DFT results

WCo₂Pt (Cmcm) | MACE-MPA-0 (machine-learned potential) | formation energy -0.17 eV per atom
CaHgO2 (P63/mmc), (11-20) surface, 8.9 Å film | SOGGA | EA 2.50 eV